Nb12Cu3Pb (Fm-3) by PET-MAD-S 1.6 (machine-learned potential) -> polycrystalline shear modulus in the Voigt-Reuss-Hill approximation 32.45 GPa, E$_{Hill}$ 90.18 GPa, highest Gamma-point phonon wavenumber of the calculated cell 236.6 1/cm, ΔE$_{mix}$ vs. Pm$\bar{3}$n Nb$_3$Cu and Pm$\bar{3}$n Nb$_3$Pb 23.36 meV/atom, ν$_{VRH}$ 0.390, polycrystalline longitudinal sound velocity 4.462 km/s